Calculated properties

According to PW6B95-D3(BJ)//ωB97X-D3(BJ), the gas-phase protolysis ScCp3 + N2H4 → Sc(NH2NH)Cp2 + CpH (remark: the same calculation in ωB97M-V missed its lab check on activation energies) has a transition-state enthalpy at 298 K (relative to the separated reactants, singlet path, step 2 of 2) of 13.2 kJ/mol.